[r2SCAN+rVV10] TMS-functionalized amorphous SiO2 with 2.1 O-TMS groups/nm² and 2.1 OH groups/nm², etch step (*O)3Si(OH) + HF(g) + NH3(g) → (*O)2SiF(OH) + *OH + NH3(g) (HF breaking the Si-O back bond, with NH3 as the proton's relay), at the silicon atom originally bound to oxygen at 1.60, 1.61, 1.62 and 1.65 Å, with the 1.61 Å bond being cleaved, 1.45 nm² slab model (remark: one patch of a glass that a learned potential made; one site of one small amorphous model): change in outward dipole moment per cell after the reaction step and removal of any gaseous product, relative to the surface before the step = 0.09 e Å
[r2SCAN+rVV10] Br-terminated Si(111) (one Br per surface Si atom), etch step (*Si)3SiBr + H2O(g) → (*Si)3Si(OH) + HBr(g) (H2O replacing Br), in-plane cell area of 1.15 nm²: outward dipole moment of the cell at the TS relative to the unreacted surface = -0.05 e Å, Hirshfeld charge on the reacting Si atom at the transition state = 0.15 e, Hirshfeld charge on the reacting Br atom at the transition state = -0.21 e, Hirshfeld charge on the reacting O atom at the transition state = -0.17 e, Hirshfeld charge on the reacting H atom at the transition state = 0.09 e, change in outward dipole moment per cell after the reaction step and removal of any gaseous product, relative to the surface before the step = 0.02 e Å
[r2SCAN+rVV10] H-terminated Ge(111) (one H per surface Ge atom), etch step (*Ge)GeH2F → *GeH + GeHF(g) (GeHF leaving), in-plane cell area of 1.25 nm²: outward dipole moment of the cell at the TS relative to the unreacted surface = -0.16 e Å, Hirshfeld charge on the reacting H atom at the transition state = -0.07 e, change in outward dipole moment per cell after the reaction step and removal of any gaseous product, relative to the surface before the step = 0.09 e Å